Computed values

With DFT (r2SCAN), we obtain for cubic Rh4CaBa [F-43m, no. 216] a small-sphere absorption in water over the 400–700 nm range of 21 μm²/μm³ and a small-sphere absorption in water over the 700–1350 nm range of 4.0 μm²/μm³.